Simulation summary

crystal; system; functional; remark; result
a 5-atom Ti cluster on a free monolayer of MoS2, with one top S in 16 missing; lowest form found, unreacted with the surface; r²SCAN+rVV10; "this method missed its lab check; rests on an intact structure that is metastable against reacting with the surface; the flat form isn't level"; "energy per atom relative to the bulk metal 1.02 eV; binding energy per atom against free atoms (positive if bound) 3.86 eV"
a 2-atom Mo cluster on Si(100)-(2×1), with one NH2 and one H on each dimer, and every NH2 on the same side of the row; lowest form found, including any reaction with the surface; rev-vdW-DF2; "the same calculation in r2SCAN+rVV10 missed its lab check; may include a change of the surface itself; an atom lies within the surface; it reacts with the surface, and a lower structure may well be missing"; "energy per atom relative to the bulk metal 2.24 eV; binding energy per atom against free atoms (positive if bound) 4.52 eV"
Ni_3 cluster on the clean m-HfO₂(1̄11) surface; lowest-energy isomer identified, without surface reaction; r²SCAN+rVV10; this method missed its lab check; "energy per atom relative to the bulk metal 1.78 eV; binding energy per atom against free atoms (positive if bound) 3.06 eV"
Cu3 cluster adsorbed on the bare TiN(111) surface with Ti termination; lowest-energy isomer identified, without surface reaction; PBEsol; "the same calculation in r2SCAN+rVV10 missed its lab check; the slab's magnetism may be an artefact"; "energy per atom relative to the bulk metal 0.03 eV; binding energy per atom against free atoms (positive if bound) 4.05 eV"
3-atom Co cluster on bare β-Si₃N₄(0001); lowest-energy isomer identified, without surface reaction; r²SCAN+rVV10; "this method missed its lab check; a much lower form may have been missed; the surface is metastable, as it has a lower form; the reference is hcp Co, though this method puts fcc lower"; energy per atom relative to the bulk metal 0.35 eV
a 2-atom Ru cluster on α-cristobalite SiO2(101) with 4.9 NH2 per nm²; lowest form found, unreacted with the surface; rev-vdW-DF2; "the same calculation in r2SCAN+rVV10 missed its lab check; the surface is metastable, as it has a lower form"; "energy per atom relative to the bulk metal 4.18 eV; binding energy per atom against free atoms (positive if bound) 2.98 eV"
Ru_4 cluster on the clean m-ZrO₂(1̄11) surface; lowest-energy isomer identified, without surface reaction; r²SCAN+rVV10; this method missed its lab check; "energy per atom relative to the bulk metal 2.67 eV; binding energy per atom against free atoms (positive if bound) 4.00 eV; energy to split into adsorbed clusters of 2 and 2 atoms 2.28 eV"
adsorbed cobalt cluster of 5 atoms on clean RuO₂(110); lowest-energy isomer identified, without surface reaction; r²SCAN+rVV10; "this method missed its lab check; the slab's magnetism may be an artefact; the reference is hcp Co, though this method puts fcc lower"; energy per atom relative to the bulk metal 0.74 eV
6-atom Pd cluster on bare β-Mo₂N(001); lowest-energy isomer identified, without surface reaction; RPBE; "the same calculation in r2SCAN+rVV10 missed its lab check; this method wrongly makes the bulk metal magnetic"; energy per atom relative to the bulk metal -0.07 eV
Pd6 cluster adsorbed on the bare WC(0001) surface with W termination; lowest-energy isomer identified, without surface reaction; r²SCAN+rVV10; "this method missed its lab check; a larger cell may hold a lower, longer shape; this method wrongly makes the bulk metal magnetic"; energy per atom relative to the bulk metal -0.60 eV
adsorbed tungsten cluster of 6 atoms on clean α-MoO₃(010); lowest-energy isomer identified, without surface reaction; r²SCAN+rVV10; "this method missed its lab check; an atom lies within the surface; rests on an intact structure that is metastable against reacting with the surface"; "energy per atom relative to the bulk metal 1.79 eV; binding energy per atom against free atoms (positive if bound) 6.56 eV; energy to split into adsorbed clusters of 3 and 3 atoms -1.42 eV"